DFT results

orthorhombic Au3Mg8Sn2 (space group No. 65) was studied in r2SCAN, where its lattice constant a equals 9.206 Å, its lattice constant b equals 13.67 Å, its lattice constant c equals 4.601 Å, its density equals 5.865 g/cm³, its mean distance to the nearest neighbour equals 2.818 Å and its shortest distance between two atoms equals 2.799 Å. The (100) surface of Sc2BiSbO8 (space group Cmmm) (10.0 Å film) was studied in HISS (remark: doubtful: the run may have ended in a false, metastable or unconverged electronic or spin state), where its computed band gap equals 0.00 eV. tetragonal CrRh4Ti5 (space group No. 123) was studied in PBEsol+DMFT, where its computed band gap equals 0.00 eV. A (100) film of PtZn3 (about 8 Å thick, with Pd for the outermost Pt) was studied in HISS (remark: doubtful), where its density of states within about 0.2 eV of the Fermi level equals 0.220 states/eV per atom. Within r2SCAN, Au_Mg (13-fold site) in tetragonal Ag2Mg3Rh (space group No. 123) (substitution level 1/12) is found to have a substitution energy of 0.73 eV. Within HSE06, neutral v_Sn in orthorhombic InPd8Sn2 (space group No. 71) (33-atom supercell, elemental reference states) (remark: doubtful: it includes the strain energy of another functional's geometry) is found to have a formation energy of 3.74 eV. tetragonal Au2Cu2SbSn (space group No. 107) was studied in PBEsol, where its lowest optical phonon at the zone centre (negative if imaginary) equals 26.63 cm⁻¹. orthorhombic CdCs4HgTe4 (space group No. 23) was studied in LDA (remark: doubtful: it includes the strain energy of another functional's geometry), where its energy of mixing from Cs2CdTe2 and Cs2HgTe2 in the Ibam structure equals 0.691 meV/atom. Within MACE-MPA-0 (machine-learned potential), triclinic Bi2HfO2S4Sr (space group No. 1) is found to have a volume of 24.2 Å³/atom. Within vdW-DF, the (101) tetragonal Au5GeZn4 surface (space group No. 123) (thickness t = 6.3 Å) is found to have a computed band gap of 0.00 eV. Within LDA, Mn2Pt10AsP (space group I4/mmm) is found to have a bulk modulus of 250 GPa. Within HISS, the (010) surface of CaZnAs (space group C2/m) (12.6 Å film) is found to have an electron affinity of 2.55 eV.